{"formula": "Ta3In2S6", "sg": "R32", "xc": "OFR2", "N(E) within ~0.4 eV of EF [states/eV per atom]": 0.266}